Computed values

According to r2SCAN meta-GGA, an In atom (bonded to 6 O; to 5 O without the defect; 2.61 Å from the defect) at interstitial H (charge -1; as a hydroxyl; nearest metals Ga at 2.3 Å, Zn at 2.5 Å, In at 2.6 Å, Ga at 3.1 Å and In at 3.1 Å) in amorphous In-Ga-Zn oxide (In:Ga:Zn = 2:3:1) (remark: not checked against measurements; a learned potential made the glass; metals trap two of the electrons, and in HSE06 such forms are almost never as stable as charge +1; includes a lasting rearrangement of the glass; without the cell's charged background, about 0.2 eV higher per unit of positive charge; with the core hole its sign may differ) has a ΔEB(In 1s, initial state) with respect to the pristine-film In average of 0.23 eV and an In 1s binding energy shift in the initial-state approximation, relative to the same atom without the defect of 0.03 eV.
According to HSE06 hybrid DFT, Ir replacing Si in 4H-silicon carbide (P6_3mc, hexagonal) (4H polytype, charge -2, spin 3/2, on the hexagonal site of Si, about C3v symmetry, nucleus: C with 3 Si at 1.82 to 1.83 Å and 1 Ir at 2.08 Å, 2.08 Å from the atom with the most spin) has a smallest-magnitude principal value of the ¹³C hyperfine tensor of 1.00 MHz, an intermediate-magnitude principal value of the ¹³C hyperfine tensor of 1.00 MHz, a ¹³C hyperfine tensor eigenvalue with the largest absolute value of 8.81 MHz and a core-polarization contribution to the ¹³C isotropic hyperfine coupling constant of -3.19 MHz.
According to HSE06 hybrid DFT, Cr replacing Al in ordered Ga0.875Al0.125As (F-43m, cubic) (chemically ordered alloy) (remark: this method missed its lab check on levels) has a no-phonon line energy for electron trapping by the defect in charge state 0 of 0.83 eV, a Franck–Condon shift for electron capture at charge 0 of 0.13 eV, a mean phonon energy Eph for capture of an electron by the 0 charge state of 25 meV, a lower bound on the electron–phonon coupling strength (Huang–Rhys S) for electron capture at defect charge 0 of 5.1, a classical barrier height Eb for radiationless electron capture at defect charge 0 of 0.96 eV and a vertical emission energy for radiative electron capture by the 0 state of 0.70 eV.
At the rev-vdW-DF2 level, an ordered monolayer of the phosphonic acid C8H19O3P (R-PO(OH)2 → RPO3H* + ½ H2, R = octyl) on uncoated θ-TaN(0001) whose outermost layer is Ta (packing density 3.36 molecules/nm², 1 per supercell) (remark: not checked against measurements; the uncoated surface has a lower, rebuilt form; a packing that reacted further is lower, so the layer may not last) shows a monolayer formation energy per molecule from the uncoated substrate and the vapor (negative values favorable) of -3.48 eV and a reaction energy per unit area relative to the uncoated surface and gas-phase molecules (negative = favorable) of -11.7 eV/nm².